silicon (Si), substitutional Te atom paired with a substitutional In atom (Te_Si–In_Si), defect charge 0, electron spin 1/2, point symmetry close to C_3v
functional: HSE06
remark: the cell is far too small for this state
net spin on all the In atoms: 0.01 electrons
net spin on all the Si atoms: 0.96 electrons
net spin on all the Te atoms: 0.02 electrons

OH-covered SiO₂ (101) surface (α-cristobalite model) with 4.9 (Si-O)3Si-OH groups per nm², etch step (*O)3Si(OH) + HCl(g) + H2O(g) → (*O)3SiCl + H2O(g) + H2O(g) (HCl replacing OH, with H2O as the proton's relay), A = 1.63 nm² per surface cell
functional: ωB97M-V//r2SCAN+rVV10
remark: not checked against measurements; a proton is already shared or passed in the adsorbed state
co-adsorption energy of both molecules before reaction (negative if bound): -1.08 eV

rhombohedral bismuth selenide, Co at the Bi position (Co_Bi), dopant-favourable growth limit, (Δμ_Co, Δμ_Bi) = (-0.26, -0.43) eV with respect to the elements
functional: r2SCAN+rVV10 with HSE06 band edges
remark: not checked against measurements
formation energy with Fermi level at valence band top (charge +3): 1.88 eV
formation energy with Fermi level at valence band top (charge +2): 1.66 eV
formation energy with Fermi level at valence band top (charge 0): 1.42 eV
formation energy with Fermi level at valence band top (charge -1): 1.48 eV
formation energy with Fermi level at valence band top (charge -2): 2.67 eV
formation energy with Fermi level in mid gap: 1.08 eV

O vacancy–F complex in the interface region of SiO₂ on 4H-SiC(112̄0), z = 0.6 Å into amorphous SiO₂, with z = 0 at interface 1
functional: TASK
remark: one site in one model; the same calculation in HSE06 missed its lab check
transition level above valence band of 4H-SiC (+1/-1): 2.10 eV

3C-silicon carbide, Co at the Si position (Co_Si), total magnetic moment 3 μB for q = 0 and 4 μB for q = -1, metastable configuration at q = 0
functional: DD-r2SCAN
remark: the spin is unsure; from an extrapolated curve; such barriers missed their lab check, and real ones can be far lower
classical capture barrier from the configuration-coordinate curves (hole capture at charge -1): 0.78 eV

the reaction MoO2Br2* → MoO2Br* + Br* on Si-terminated tetragonal MoSi2(112) precovered with 8.1 Cl per nm², 1.24 nm² cell
functional: rev-vdW-DF2
remark: the layer has a lower arrangement that the search missed; the barrier may be far too high, as the path may not begin at the reactant's lowest pose; the saddle has no imaginary mode on a rigid slab; the surface itself rearranges; the layer rearranges into a higher form than its reference, and a lower one may exist; may include a further rebuilding of the surface
Mo-Br distance in the transition state (breaking bond): 3.45 Å
net Bader charge on the adsorbate in the transition state: -1.96 e
zero-point correction to the forward barrier: 0.00 eV

anatase TiO₂(001) hydroxylated to 4.7 terminal OH groups/nm², C atom (in C11H18OTi; bonded to 3 H and C; one of 5 alike) of the adsorbed product of the step O-H* + O-Ti(C5Me5)(OMe)2* → (O)2Ti(C5Me5)(OMe)* + MeOH (earlier: Ti(C5Me5)(OMe)3 binds at O-H and loses OMe as MeOH), surface coverage 0.78 nm⁻²
functional: r2SCAN ΔSCF on r2SCAN+rVV10 geometries
remark: not checked against measurements; the real surface's full reconstruction is left out; the product may have lower forms
core-level C 1s binding-energy shift (relative to C bonded to 3 H and C in gaseous Ti(C5Me5)(OMe)3): -0.01 eV
initial-state part of the C 1s shift (relative to C bonded to 3 H and C in gaseous Ti(C5Me5)(OMe)3): 0.89 eV
final-state (screening) part of the C 1s shift (relative to C bonded to 3 H and C in gaseous Ti(C5Me5)(OMe)3): -0.90 eV

MoOCl₃* → MoOCl₂* + Cl* on Mo(110) precovered with 14.3 Al/nm², lateral cell area: 1.12 nm²
functional: harmonic transition-state theory on optB88-vdW//rev-vdW-DF2
remark: the same calculation in rev-vdW-DF2 missed its lab check on clean surfaces' barriers; it may split as it lands; may be too fast, as any rise to the separated fragments isn't counted
log10 of the forward rate constant in s⁻¹ (200 °C): 12.3
log10 of the forward rate constant in s⁻¹ (300 °C): 12.5
log10 of the forward rate constant in s⁻¹ (400 °C): 12.5

polar orthorhombic (Pca21) ZrO₂ with Sc on 12.5% of the cation sites and compensating vacancies on 3.12% of the O sites, (001) growth plane, -2% biaxial strain, disorder represented by a single quasi-random Zr₂₈Sc₄O₆₂ supercell
functional: r2SCAN
remark: not checked against measurements; the polar phase is strongly distorted
lattice constant a: 5.146 Å
lattice constant b: 4.972 Å
lattice constant c: 5.173 Å

GeH4 adsorbed on bare monoclinic HfO2(001), coverage 0.95 per nm², intact
functional: rev-vdW-DF2//r2SCAN+rVV10
remark: not checked against measurements; the surface is metastable, as it has a lower form; at best metastable, as a reacted form is lower in r2SCAN+rVV10
adsorption energy (negative if bound): -0.43 eV

amorphous In-Ga-Zn-O (In:Ga:Zn = 1:4:1), Ga atom (bonded to 5 O; 3.37 Å from the defect) at an O vacancy holding one H (charge -1; as H on metal; the missing O was bonded to 1 In and 2 Ga; nearest metals In at 1.8 Å, Ga at 1.8 Å, Ga at 2.4 Å, Ga at 3.2 Å and Ga at 3.3 Å)
functional: LAK on r2SCAN geometries
remark: such values missed their lab check; a learned potential made the glass; metals trap two of the electrons, and in HSE06 such forms are almost never as stable as charge +1; the sign means little, as η is near 1
quadrupole coupling C_Q of ⁷¹Ga: 18.4 MHz

gas-phase dissociative ionization e⁻ + TiF4(NCMe) → TiF4 + MeCN⁺ + 2 e⁻, NCMe: acetonitrile
functional: CCSD(T)//ωB97X-D3(BJ)
remark: not checked against measurements; some of this molecule's thresholds have a large triples correction
thermochemical threshold energy at 0 K: 12.72 eV

a-GeS₂, reaction S-S + HBr → S-Br + H-S of one molecule with one S-S bond, at one 2.06 Å bond picked for a low product, with the attacked S bonded to 1 S and 1 Ge, and the leaving S to 1 S and 1 Ge at an angle of 114° to the bond
functional: r2SCAN on r2SCAN+rVV10 geometries
remark: the same calculation in r2SCAN+rVV10 missed its lab check on reaction energies; a learned potential made the glass
reaction energy (from the free gas and the empty glass, negative if favourable): -0.38 eV

interstitial hydrogen in amorphous InGaZnO₄, 168-atom model no. 7
functional: HSE06 + transition-state theory with r2SCAN prefactors
remark: a learned potential made the glass; the activation energy is too high, to judge by measurements
log10 of the defect's diffusivity in cm²/s (charge +1, at 100 °C): -16.1
log10 of the defect's diffusivity in cm²/s (charge +1, at 200 °C): -13.2
log10 of the defect's diffusivity in cm²/s (charge +1, at 300 °C): -11.3
log10 of the defect's diffusivity in cm²/s (charge +1, at 400 °C): -9.9

homogeneous gas-phase protolytic reaction between Ga(C₂H₅)(CH₃O)₂ and CH₃OH producing Ga(CH₃O)₃ and C₂H₆
functional: transition-state theory with Eckart tunneling on ωB97M-V//ωB97X-D3(BJ)
remark: this method missed its lab check on rates
log10 of the reaction probability per collision (100 °C, high-pressure limit): -13.9
log10 of the reaction probability per collision (200 °C, high-pressure limit): -12.3
log10 of the reaction probability per collision (300 °C, high-pressure limit): -11.1
log10 of the reaction probability per collision (400 °C, high-pressure limit): -10.3

SiH2CH3 adsorbed on Si-terminated PtSi(011) (axes b < a < c) precovered with 15.8 Si per nm², 1.58 nm² cell
functional: r2SCAN+rVV10//rev-vdW-DF2
remark: the same calculation in rev-vdW-DF2 missed its lab check on clean surfaces; the surface itself rearranges; the layer rearranges into a lower form than its reference; the search may have missed a lower arrangement of the layer
formation energy (against CH4(g), SiH4(g) and H2(g)): -0.67 eV
change in adsorption energy from the clean surface (positive if weaker): 0.25 eV

the transition state of the gas-phase protolysis NbClF4 + HCl → NbCl2F3 + HF, singlet path
functional: ωB97X-D3(BJ)
Nb-F distance (breaking bond): 2.08 Å
Nb-F Mayer bond order (breaking bond): 0.49
H-Cl distance (breaking bond): 1.53 Å
H-Cl Mayer bond order (breaking bond): 0.52
Nb-Cl distance (forming bond): 2.59 Å
Nb-Cl Mayer bond order (forming bond): 0.57

vanadium nitride (VN) (space group No. 187), Cl at a vacancy trap on the V sublattice, Cl with 6 N and 3 V neighbors, incl. vacancy formation, μ_Cl from HCl with H₂ released, μ_V from pure V
functional: RPBE on rescaled r2SCAN geometries
remark: not checked against measurements
solution energy (without zero-point energy): 10.03 eV
solution energy (with zero-point energy from r2SCAN): 10.03 eV

α-bismuth telluride, Fe at the Bi position (Fe_Bi)
functional: DD-RSH-CAM
remark: a further charge may be stable; this method missed its lab check
highest stable charge: 0.00 e
lowest stable charge: -1 e

missing O atom near the interface of amorphous La₂O₃ with amorphous HfO₂, site with 2 Hf and 2 La neighbors in amorphous HfO₂, 0.5 Å away from interface 1
functional: r2SCAN
remark: one site in one model; the glass itself may hold the carrier; a lower structure may be missing; the same calculation in HSE06 missed its lab check
transition level above valence band of amorphous La2O3 (+2/+1): 2.86 eV

free-standing wz-GaN(101̄0) (bulk space group P6_3mc, thickness of 6 cation layers), 2×1 cell with bare faces: 1 In substituted for Ga, 33 Å² cell, dopant layer = outermost cation layer
functional: PBEsol on r2SCAN+rVV10 geometries
remark: the same calculation in r2SCAN+rVV10 missed its lab check
segregation energy from the film's middle (negative if favorable): -0.207 eV per In

solid Cr(C7H5N)2 (C7H5N has SMILES N#Cc1ccccc1), molecular crystal, space group P21/c, 4 formula units per primitive cell
functional: rev-vdW-DF2
mean Cr-C bond length: 2.148 Å
shortest intermolecular N-H contact: 2.50 Å
shortest intermolecular C-H contact: 2.81 Å
shortest intermolecular H-H contact: 2.24 Å

trinickel aluminide (Ni₃Al) (space group No. 221), ordered fcc (L1_2), tensile axis ∥ [100], σij = 0 except for the axial component
functional: PBEsol
remark: this method missed its lab check; in PBEsol an instability sets in before the peak
ideal tensile strength (first peak of the true stress): 39.7 GPa
ratio of the ideal strength to the Young's modulus: 0.274

rhodium (Rh) (space group No. 225), randomly distributed substitutional Nb on Rh sites, concentration of 12.0 per 100 host sites
functional: PBEsol
density: 12.1 g/cm³
volume change from the perfect crystal with as many sites (uncertain by 0.5 points or more): 3.6 %

fluorinated monoclinic ZrO₂(1̄11) surface at a F coverage of 18.0 nm⁻², reaction Zr* + 4 F* + 4 CH3COOH(g) → Zr vacancy + Zr(CH3COO)4(g) + 4 HF(g) at a top Zr atom (originally bonded to 6 F; already out on the surface, 6.4 Å from its lattice site), rebuilt surface, 1.33 nm² simulation cell
functional: ωB97M-V//r2SCAN+rVV10
remark: r2SCAN+rVV10 missed its lab check on which materials etch; the surface has many rebuilt forms, and lower ones may exist; the surface is metastable, as it has a lower form
overall reaction energy per atom removed: 2.86 eV

clean germanium (100) surface with p(2×2) dimer buckling, band of the antisymmetric N-C stretch of CH3 bonded to N (mixed with the rock of CH3 bonded to N; the lower in wavenumber of 2 such; one mode per cell) at the reacting site after the step Hf(NMe2)4 → Hf(NMe2)3* + NMe2*, A_cell = 1.3 nm²
functional: PBEsol
remark: another conformer than in r2SCAN+rVV10; the product may have lower forms
harmonic wavenumber: 1016 cm-1

AlIr (space group No. 221), Sc diffusion by exchange with a vacancy, substitutional on the Ir site, paired with V_Ir
functional: PBEsol on r2SCAN geometries
remark: the same calculation in r2SCAN missed its lab check; may not be converged with the cell's size; an upper bound
activation energy of diffusion at a fixed vacancy concentration: 4.57 eV

Ca-doped wurtzite ZnO with Ca on 25% of cation sites, (0001) growth plane, -2% biaxial strain, disorder represented by a single quasi-random Zn₃₆Ca₁₂O₄₈ supercell
functional: r2SCAN
remark: not checked against measurements
lattice constant a: 3.311 Å
lattice constant c: 5.376 Å

rhombohedral barium titanate (space group No. 160), Ru at the Ba position (Ru_Ba)
functional: HSE06
zero phonon line (electron capture at charge +2): 2.24 eV
relaxation energy (electron capture at charge +2): 1.06 eV
mean phonon energy (electron capture at charge +2): 66 meV
lower bound on the Huang Rhys factor (electron capture at charge +2): 16.1
classical barrier to nonradiative capture (electron capture at charge +2): 0.33 eV
emission peak if radiative (electron capture at charge +2): 1.18 eV

gas-phase oxidative addition of SiH₂Cl₂ to CoCl₂ to form Co(SiH₂Cl)Cl₃
functional: PW6B95-D3(BJ)//ωB97X-D3(BJ)
remark: the same calculation in ωB97M-V missed its lab check on activation energies
activation enthalpy at 298 K (from separated reactants, sextet path): 370.5 kJ/mol

gallium arsenide (GaAs), Ta at the Ga position (Ta_Ga), net charge +2 e
functional: r2SCAN
displacement of Ta from the lattice site: 0.00 Å

reaction SiClF₂* → SiClF* + F* on Si-terminated ZrSi₂(021) (axes c < a < b)
functional: optB88-vdW//rev-vdW-DF2
remark: the same calculation in rev-vdW-DF2 missed its lab check
activation barrier from the adsorbed reactant: 0.96 eV